Q: What does DFT-PBEsol give for ordered LiBeP0.5Sb0.5 (P4mm, #99)?
A: The bulk modulus is 53 GPa.

Task: estimate the DFT-PBEsol result for Cu3S2Se (R3m).
Answer: bulk modulus 90 GPa

Task: estimate the DFT-PBEsol result for SnCdNaK (F-43m, #216).
Answer: bulk modulus 26 GPa

Task: estimate the MACE-MPA-0 (machine-learned potential) result for ordered Cs0.25Rb0.75PbI3 (Pm, #6).
Answer: bulk modulus 10 GPa

Q: What does PET-MAD-S 1.6 (machine-learned potential) give for Cu2Al2S3Te (C2)?
A: The bulk modulus is 73 GPa.

Q: What does PET-MAD-S 1.6 (machine-learned potential) give for La4CSeS2 (P2/m, #10)?
A: The bulk modulus is 71 GPa.

Task: estimate the PET-OMAD-S (machine-learned potential) result for ZnLiSb (F-43m, #216).
Answer: bulk modulus 52 GPa

Task: estimate the DFT-PBEsol result for Ni2CuZn4 (I4/mmm).
Answer: bulk modulus 134 GPa

Task: estimate the SevenNet-l3i5 (machine-learned potential) result for Sc2Se2O6ClF (Pm, #6).
Answer: bulk modulus 38 GPa

Q: What does DFT-PBEsol give for InRu3Ti2 (P4/mmm, #123)?
A: The bulk modulus is 214 GPa.

Q: What does DFT-PBEsol give for Zn3Ag2Ni (P4/mmm, #123)?
A: The bulk modulus is 127 GPa.

Q: What does DFT-PBEsol give for PbScIO6 (P312, #149)?
A: The bulk modulus is 92 GPa.

Q: What does SevenNet-0 (machine-learned potential) give for CoNiCu (P4mm)?
A: The bulk modulus is 187 GPa.

Q: What does DFT (LDA) give for As2SO (P-1, #2)?
A: The bulk modulus is 37 GPa.

Q: What does DFT-PBEsol give for ZnSrSbH (P3m1, #156)?
A: The bulk modulus is 48 GPa.

Task: estimate the PET-OMat-S (machine-learned potential) result for Sc2Au3Ag (P4mm).
Answer: bulk modulus 108 GPa

Q: What does MACE-MPA-0 (machine-learned potential) give for NiCuPt2Zr8 (I4/mmm, #139)?
A: The bulk modulus is 148 GPa.

Q: What does PET-OMat-S (machine-learned potential) give for NaK2IBr2 (Immm, #71)?
A: The bulk modulus is 13 GPa.

Task: estimate the DFT-PBEsol result for TiIr (Cmcm).
Answer: bulk modulus 248 GPa

Task: estimate the DFT-PBEsol result for NiNb2Si2 (P4/mbm, #127).
Answer: bulk modulus 205 GPa

Task: estimate the DFT-PBEsol result for Zn4MoTi (F-43m, #216).
Answer: bulk modulus 156 GPa

Q: What does DFT-r2SCAN give for AgBa2P (R-3m, #166)?
A: The bulk modulus is 23 GPa.

Task: estimate the PBEsol+D3(BJ)+SOC result for La2SrS2H4 (I4/mmm, #139).
Answer: bulk modulus 72 GPa

Task: estimate the DFT-PBEsol result for InSc2Sb (R-3m, #166).
Answer: bulk modulus 62 GPa

Task: estimate the DFT-PBEsol result for Zn2CaO3 (P31m, #157).
Answer: bulk modulus 114 GPa

Q: What does PET-MAD-S 1.6 (machine-learned potential) give for MoW2N3 (Cm)?
A: The bulk modulus is 321 GPa.

Task: estimate the DFT-PBEsol result for Sc5GdTeO12 (P1, #1).
Answer: bulk modulus 164 GPa

Q: What does MACE-MPA-0 (machine-learned potential) give for ScYSeS (Pm, #6)?
A: The bulk modulus is 82 GPa.

Task: estimate the DFT-PBEsol result for BeNaP (P-6m2, #187).
Answer: bulk modulus 53 GPa

Q: What does PET-OMat-S (machine-learned potential) give for Mg3BeSTe3 (R3m)?
A: The bulk modulus is 43 GPa.

Task: estimate the DFT-PBEsol result for Mg6Cu2Pd (P-3m1).
Answer: bulk modulus 61 GPa

Q: What does PET-OMAD-S (machine-learned potential) give for LaRbSe2 (R-3m, #166)?
A: The bulk modulus is 34 GPa.